Within WC, Y2PbSi [No. 38] is found to have a N(E) within ~0.2 eV of EF of 0.525 states/eV per atom and an average Fermi velocity of 4.482 10⁵ m/s. anti-CdI2-type Ti2O [P-3m1] was studied in TM, where its N(E) within ~0.2 eV of EF equals 0.350 states/eV per atom and its average Fermi velocity equals 4.009 10⁵ m/s. Within PBEsol+SOC, Fe (elemental iron) [No. 225] (+1.5% uniaxial strain along [111]) is found to have a N(E) within ~0.2 eV of EF of 1.662 states/eV per atom and a largest orbital moment magnitude on any atom of 0.010 μ_B. Within optB88-vdW, SnGaH5 [No. 71] is found to have a N(E) within ~0.2 eV of EF of 0.158 states/eV per atom. Within WC, MgAg5P [P4/mmm] is found to have a N(E) within ~0.2 eV of EF of 0.327 states/eV per atom. CuSiS2Se [C2/m] (+3.6% biaxial strain in the (001) plane) was studied in rev-vdW-DF2, where its N(E) within ~0.2 eV of EF equals 0.622 states/eV per atom, its energy relative to the unstrained structure equals 12.75 meV atom⁻¹ and its mean biaxial stress (tension positive) equals 2.643 GPa. MgAu2Ga [No. 225] (+1.6% biaxial strain in the (001) plane) was studied in DFT-PBEsol, where its N(E) within ~0.2 eV of EF equals 0.285 states/eV per atom and its average Fermi velocity equals 10.89 10⁵ m/s. Within DFT-r2SCAN, Hf5In2Sn [No. 139] is found to have a N(E) within ~0.2 eV of EF of 0.712 states/eV per atom. HfAuF6 [No. 225] was studied in DFT-PBEsol, where its N(E) within ~0.2 eV of EF equals 0.709 states/eV per atom. LaB4C4 [No. 187] (+2.4% biaxial strain in the (0001) plane, other dimensions held) was studied in DFT-PBEsol, where its N(E) within ~0.2 eV of EF equals 0.444 states/eV per atom, its energy relative to the unstrained structure equals 23.56 meV atom⁻¹ and its mean biaxial stress (tension positive) equals 11.82 GPa. β-niobium subcarbide [No. 162] (+1.12% shear strain between [11-20] and [1-100]) was studied in DFT-r2SCAN, where its N(E) within ~0.2 eV of EF equals 0.401 states/eV per atom, its energy relative to the unstrained structure equals 0.679 meV atom⁻¹ and its shear stress τ equals 1.359 GPa. TiFe2Zn [No. 123] was studied in DFT-PBEsol (remark: doubtful), where its N(E) within ~0.2 eV of EF equals 1.041 states/eV per atom, its average Fermi velocity equals 1.722 10⁵ m/s, its spin polarization near EF equals -62.98 %, its GH equals 63.29 GPa, its VRH Young's modulus equals 166.8 GPa and its elastic tensor component C11 equals 175.4 GPa.